Computed values

Crystal	System	Functional	Sn effective coordination number	Average first-shell bond length of Sn [angstrom]	Zr effective coordination number	Average first-shell bond length of Zr [angstrom]	O effective coordination number	Average first-shell bond length of O [angstrom]
polar orthorhombic (Pca21) ZrO2 with Sn on 6.25% of the cation sites	(111) film, εxx = εyy = +2%, single SQS cell (Zr30Sn2O64)	r²SCAN+rVV10	5.9	2.090	6.5	2.149	3.3	2.146